formula	case	theory	remark	indium-115 quadrupole coupling constant eQV_zz/h [MHz]
bixbyite In$_2$O$_3$	complex formed by an O interstitial and a Ti-for-In substitution, charge 0, spin 1/2, on the In site with 6 O at a mean 2.19 Å, about C1 symmetry, nucleus: In with 6 O at 2.12 to 2.27 Å, 2.64 Å from the atom with the most spin	PBEsol on HSE06 geometries	this charge is never the stable one; the sign means little, as η is near 1	149